{"formula": "CsLaCdS3", "sg": "Cmcm", "case": "(010) surface", "xc": "r2SCAN", "E_surf [J m⁻²]": 0.2}
{"formula": "ZrZn₂Ga", "sg": "P4/mmm", "case": "(113)-oriented surface", "xc": "r2SCAN", "E_surf [J m⁻²]": 1.7}
{"formula": "Zr4SiC3", "sg": "P63/mmc", "case": "(20-23) surface", "xc": "r2SCAN", "E_surf [J m⁻²]": 2.3}
{"formula": "Mn2TiO4", "sg": "P4322", "case": "(100) surface", "xc": "r²SCAN+U", "E_surf [J m⁻²]": 1.2}
{"formula": "Pb₈In₁₅AlO₄₀", "sg": "Cm", "case": "(100)-oriented surface", "xc": "r2SCAN", "E_surf [J m⁻²]": 0.9}
{"formula": "Ti₃Cu₂O", "sg": "P4₁32", "case": "(310)-oriented surface", "xc": "PBEsol", "E_surf [J m⁻²]": 2.2}
{"formula": "MgHg₃Te₄", "sg": "P4̄3m", "case": "(100)-oriented surface", "xc": "r²SCAN+rVV10", "E_surf [J m⁻²]": 0.2}
{"formula": "Er₂Cr₂C₃", "sg": "C2/m", "case": "(112̄)-oriented surface", "xc": "r2SCAN", "E_surf [J m⁻²]": 1.9}
{"formula": "Ti3GeO8", "sg": "C222", "case": "(101) surface", "xc": "r2SCAN", "E_surf [J m⁻²]": 0.8}
{"formula": "Ag₂BeSnSe₄", "sg": "I4̄2m", "case": "(102)-oriented surface", "xc": "r²SCAN+rVV10", "remark": "perhaps lowered by a distortion", "E_surf [J m⁻²]": 0.5}
{"formula": "VCrGeC", "sg": "P3̄m1", "case": "(101̄0)-oriented surface", "xc": "r2SCAN", "E_surf [J m⁻²]": 1.7}
{"formula": "Er₂CuGe₆", "sg": "Amm2", "case": "(113)-oriented surface", "xc": "r2SCAN", "E_surf [J m⁻²]": 0.9}
{"formula": "Ga₇Nb₈BO₃₂", "sg": "Cm", "case": "(101)-oriented surface", "xc": "r2SCAN", "E_surf [J m⁻²]": 0.9}
{"formula": "Ta₃Rh", "sg": "Pm3̄n", "case": "(110)-oriented surface", "xc": "r2SCAN", "E_surf [J m⁻²]": 3.1}
{"formula": "Cd₄BeS₅", "sg": "I4̄", "case": "(310)-oriented surface", "xc": "r²SCAN+rVV10", "E_surf [J m⁻²]": 0.8}
{"formula": "Zr₄GeC₂", "sg": "Cmcm", "case": "(023)-oriented surface", "xc": "r²SCAN+rVV10", "E_surf [J m⁻²]": 2.2}
{"formula": "Mg3Hg12WS16", "sg": "I-43m", "case": "(211) surface", "xc": "r²SCAN+rVV10", "remark": "perhaps lowered by a distortion", "E_surf [J m⁻²]": 0.3}
{"formula": "Hf₂ZrO", "sg": "Cc", "case": "(010)-oriented surface", "xc": "r²SCAN+rVV10", "E_surf [J m⁻²]": 2.3}
{"formula": "4H-SiC", "sg": "P6₃mc", "case": "(202̄1)-oriented surface", "measured": "SiC (phase not stated): mean surface energy = 2.8 J/m² (ceramic)", "xc": "r²SCAN+rVV10", "remark": "may be polar", "E_surf [J m⁻²]": 3.7}
{"formula": "LaZn3Ge", "sg": "Cmcm", "case": "(131) surface", "xc": "r2SCAN", "E_surf [J m⁻²]": 1.1}
{"formula": "Ge3Te2Se", "sg": "P3m1", "case": "(10-12) surface", "xc": "r²SCAN+rVV10", "E_surf [J m⁻²]": 0.4}
{"formula": "L12 ScRh₃", "case": "(110)-oriented surface", "xc": "r2SCAN", "E_surf [J m⁻²]": 2.2}
{"formula": "Y₄Ga₂O", "sg": "I4/mmm", "case": "(112)-oriented surface", "xc": "r2SCAN", "E_surf [J m⁻²]": 1.1}
{"formula": "ErCu₄Be", "sg": "P6̄m2", "case": "(112̄0)-oriented surface", "xc": "r2SCAN", "E_surf [J m⁻²]": 1.7}